{"compound": "a-InGaZnO4 (cooling rate 3 K/ps)", "system": "O atom (bonded to 2 In and 2 Ga; 2.75 Å from the defect) at an O vacancy holding one H (charge +1; as H on metal; the missing O was bonded to 3 In and 1 Zn; nearest metals Zn at 2.0 Å, In at 2.0 Å, In at 2.7 Å, In at 3.1 Å and Ga at 3.3 Å)", "method": "r2SCAN meta-GGA", "remark": "such values missed their lab check; a learned potential made the glass", "¹⁷O C_Q [MHz]": -1.44, "η (EFG)": 0.20}